Simulation summary

Nb₂Pd₉Bi (P4/mmm), Ta-for-Nb substitution, substituted fraction x = 1/4 by WC -> electronic DOS in a window of about ±0.4 eV centered on the Fermi energy 0.696 states/eV per atom
Y₆In₂O (Fm3̄m) by HSE03 -> electronic DOS in a window of about ±0.4 eV centered on the Fermi energy 0.801 states/eV per atom
Ni₂In₃Sb (Fmm2) by DFT (PBEsol) -> electronic DOS in a window of about ±0.4 eV centered on the Fermi energy 0.477 states/eV per atom
tetragonal VIr, Ga-for-Ir substitution, 12.5% Ga-doped by BEEF-vdW -> electronic DOS in a window of about ±0.4 eV centered on the Fermi energy 0.954 states/eV per atom
CrRu5 (Amm2) by r2SCAN meta-GGA -> electronic DOS in a window of about ±0.4 eV centered on the Fermi energy 0.920 states/eV per atom
La₄Rh₃ (I4̄3d) by r2SCAN+D3(BJ)-ATM -> electronic DOS in a window of about ±0.4 eV centered on the Fermi energy 0.551 states/eV per atom
Rb₂TcF₆ (P3̄m1), neutral Li at an interstitial site, 27-atom supercell by OFR2 (remark: doubtful: the average over energy may be far from the value at the Fermi level itself, and can even change the other way) -> electronic DOS in a window of about ±0.4 eV centered on the Fermi energy 0.895 states/eV per atom
TaRh₅Ga₄ (P4/mmm), neutral Rh vacancy defect (14-fold site), 40-atom supercell by DFT (PBEsol) -> electronic DOS in a window of about ±0.4 eV centered on the Fermi energy 0.401 states/eV per atom